DFT results

We ran PBEsol ΔSCF on r2SCAN geometries on Ca on Al's site next to N on O's site in alpha-Al2O3 (space group R-3c) (charge 0, atom: Ca with 5 O at 2.10 to 2.42 Å and 1 N at 2.21 Å, part of the defect) (remark: such values missed their lab check, which had only other elements) and found that its Ca 2p binding energy minus that of calcium substituting for aluminum in charge state -1 is 1.03 eV.
When the recoil ejection of Hf from the surface of rearranged form of bare monoclinic HfO2(001) (kick 50° from the outward normal at a random open azimuth to the Hf atom, which has 5 Hf-O bonds to the surface and lies 0.92 Å below the highest atom, 1.06 nm² cell at 0 K) is calculated with HSE06 on r2SCAN geometries (remark: not checked against measurements), the single-point removal energy of neutral Hf with no geometry optimization is 23.26 eV.
We ran one-shot HSE06 on r2SCAN+rVV10 orbitals and geometries on a free-standing (101)-oriented anatase TiO2 film (I41/amd, 6 cation layers thick) (2×1 cell, bare, doped with 1 Zn for Ti and 1 O vacancy per 39 Å² cell, dopants in the second cation layer) (remark: not checked against measurements) and found that its solution energy (taking up wurtzite ZnO and giving off rutile TiO2) is 1.579 eV per Zn.
We ran r2SCAN on Sn_Zn defect near the interface between amorphous Al2O3 and the amorphous InGaZn4O7 beneath it (1.4 Å into the amorphous InGaZn4O7 from interface 2, at a site bonded to 4 O) (remark: one site in one model; a metastable level in HSE06; the glass itself may hold the carrier; the same calculation in HSE06 missed its lab check) and found that its +1/0 CTL referenced to the VBM of amorphous InGaZn4O7 is 0.90 eV.